With SCAN+rVV10, we obtain for In4SeS3 (space group Cm) (remark: doubtful: the cell isn't fully relaxed) an E$_f$ of -0.7 eV per atom.
With DFT-r2SCAN, we obtain for YCrF$_6$ (space group R$\bar{3}$) (remark: without LO-TO splitting) an ω$_{max}$(Γ) of 651 cm-1.
With HSE12s, we obtain for Cu$_3$SbTe$_4$ (space group I$\bar{4}$2m) an average volume per atom of 28 Å³/atom.
With DFT-r2SCAN, we obtain for Mo2PdSi3 (space group Amm2) (on the lattice of Mo2GeSi3) a lowest zone-center optical phonon frequency (negative if imaginary) of 42.38 cm-1.
With DFT-PBEsol, we obtain for Ta$_4$CuAgAl$_6$ (space group C2/m) a lowest zone-center optical phonon frequency (negative if imaginary) of 76.95 cm-1.
Calculations on Ba$_4$Tl$_3$InAs$_4$ (space group Cm) with r2SCAN+D4 yield a computed minimum direct band gap of 1.248 eV.
Calculations on CoNiCd$_2$ (space group P4/mmm) with DFT-r2SCAN (remark: without LO-TO splitting) yield an ω$_{max}$(Γ) of 210 cm-1.
With HSEsol, we obtain for PtPdAgIn (space group Pmmm) a lowest zone-center optical phonon frequency (negative if imaginary) of 100.0 cm-1.
With SG4, we obtain for Ru2PtNi (space group Pmmm) a lowest zone-center optical phonon frequency (negative if imaginary) of 136.0 cm-1.
Calculations on Al$_2$In$_2$PAsSb$_2$ (space group Fmm2) (+1% uniaxial strain along [100]) with DFT-r2SCAN yield an energy difference ΔE with respect to the unstrained lattice of 0.745 meV per atom and a uniaxial stress (+ tensile, − compressive) of 0.848 GPa.
Calculations on Co$_2$Zn$_2$Ge (space group P$\bar{3}$m1) (-0.8% uniaxial strain along [11-20]) with DFT-HSE06 yield an average volume per atom of 13 Å³/atom.
With PET-MAD-S 1.6+D3(BJ) (machine-learned potential), we obtain for Ba2YAuO6 (space group Fm-3m) an incompressibility of 135 GPa.